rev-vdW-DF2 predicts that InBNP (#156) has an E$_f$ of 0.21 eV per atom.